{"compound": "La2AsTe", "space_group": "P4/mmm", "method": "DFT (r2SCAN)", "cell parameter a [Å]": 4.491, "c [Å]": 6.340, "mass density [g cm⁻³]": 6.239, "mean nearest-neighbour distance [Å]": 3.170, "shortest interatomic contact [Å]": 3.170}
{"compound": "PtNiAl2", "space_group": "Fm-3m", "method": "DFT (r2SCAN)", "cell parameter a [Å]": 5.949, "mass density [g cm⁻³]": 9.708, "mean nearest-neighbour distance [Å]": 2.576, "shortest interatomic contact [Å]": 2.576}
{"compound": "ScRu2Ga2", "space_group": "P4/mbm", "method": "DFT (r2SCAN)", "cell parameter a [Å]": 7.074, "c [Å]": 3.023, "mass density [g cm⁻³]": 8.487, "mean nearest-neighbour distance [Å]": 2.582, "shortest interatomic contact [Å]": 2.534}
{"compound": "ordered PtS1.5Se0.5", "system": "rhodium incorporated on the platinum sublattice (site 3 of 3) in a sheet, 1 out of 12", "method": "DFT (r2SCAN)", "cell parameter a [Å]": 3.568, "lattice constant b [Å]": 12.40, "thickness between the outermost atoms [Å]": 2.865, "average of the 6 shortest interatomic distances from the doping site [Å]": 2.419, "relative change in area per atom [%]": -0.154}
{"compound": "MgHg4STe4", "space_group": "Imm2", "method": "DFT (r2SCAN)", "cell parameter a [Å]": 4.551, "lattice constant b [Å]": 4.574, "c [Å]": 31.52}
{"compound": "Ruddlesden-Popper dibarium stannate", "system": "titanium incorporated on the tin sublattice, 1 out of 5", "method": "hybrid DFT (HSE06)", "cell parameter a [Å]": 4.119, "c [Å]": 13.27, "average of the 6 shortest interatomic distances from the doping site [Å]": 1.984, "lattice volume change on a per-atom basis [%]": -1.528}
{"compound": "TaPd", "space_group": "P4/nmm", "system": "aluminum incorporated on the palladium sublattice, 1 out of 16", "method": "DFT (r2SCAN)", "cell parameter a [Å]": 3.290, "c [Å]": 6.062, "average of the 14 shortest interatomic distances from the doping site [Å]": 2.927, "lattice volume change on a per-atom basis [%]": 0.101}
{"compound": "LiNbO3-type magnesium titanium trioxide", "space_group": "R3c", "system": "hydrogen incorporated on the oxygen sublattice, 1 out of 24", "method": "hybrid DFT (HSE06)", "cell parameter a [Å]": 5.062, "c [Å]": 13.71, "average of the 4 shortest interatomic distances from the doping site [Å]": 2.108, "lattice volume change on a per-atom basis [%]": 0.387}
{"compound": "ScHf2Pt9", "space_group": "P4/mmm", "method": "DFT (r2SCAN)", "cell parameter a [Å]": 3.998, "c [Å]": 11.99}
{"compound": "BaMnGa2Ge", "space_group": "P2/m", "system": "In substituting for Ge, 1 in 6", "method": "DFT (r2SCAN)", "cell parameter a [Å]": 4.702, "lattice constant b [Å]": 4.744, "c [Å]": 4.742, "average of the 2 shortest interatomic distances from the doping site [Å]": 2.564, "lattice volume change on a per-atom basis [%]": 1.630}
{"compound": "Hf2RhAu3", "space_group": "P4mm", "method": "DFT (r2SCAN)", "cell parameter a [Å]": 3.498, "c [Å]": 8.711}
{"compound": "Fe4CoAl5", "space_group": "P4/mmm", "system": "gold incorporated on the cobalt sublattice, 1 out of 4", "method": "DFT-PBEsol", "cell parameter a [Å]": 2.862, "c [Å]": 14.23, "average of the 8 shortest interatomic distances from the doping site [Å]": 2.598, "lattice volume change on a per-atom basis [%]": 1.738}